Calculated properties

crystal; symmetry; method; remark; enthalpy of formation [eV atom⁻¹]
NbMoS4; P2/m; r²SCAN+D3(BJ); -; -0.99
Hf3 In6 Rh4 Sc3; Amm2; DFT-LDA; doubtful: it includes the strain energy of another functional's geometry; -0.66
Zn2MoO4; C2/c; DFT (PBEsol); -; -1.55
Sn2GeMgSe4; Pm; HSE06 hybrid DFT; doubtful: it includes the strain energy of another functional's geometry; -0.56
Au6 Pd1 Ti1; C2/m; r2SCAN meta-GGA; -; -0.21
Hg1 Pb3 S5 Sn1; R3m; r2SCAN meta-GGA; -; -0.49
Zr2GeAs3; P-4m2; HSE06 hybrid DFT; doubtful: it includes the strain energy of another functional's geometry; -0.92
C2 N2 S4; P2_1/c; r²SCAN+D3(BJ); doubtful: it includes the strain energy of another functional's geometry; 0.32
Y2TaCo2; Immm; DFT (PBEsol); -; -0.18
PbMg5Se4Te2; P3m1; DFT (PBEsol); -; -0.92
Cu6 O8 Zn1; Fm-3m; OFR2; doubtful: it includes the strain energy of another functional's geometry; -0.76
Cu3 Ni1; P4/mmm; vdW-DF-cx; doubtful: it includes the strain energy of another functional's geometry; 0.02